{"formula": "CoRh2W", "case": "film, in (100) orientation,, about 8 Å thick ({0001} on the underlying hexagonal axes), with Cu for the outermost Co", "xc": "GAM", "remark": "doubtful: a missing or small moment may come from starting with too little spin, or none", "density of states within about 0.2 eV of the Fermi energy [states/eV per atom]": 0.808}
{"formula": "NiCo2Mo", "sg": "I-4m2", "xc": "PBEsol", "lowest ω_opt(Γ) (< 0 if imaginary) [cm⁻¹]": 183.1}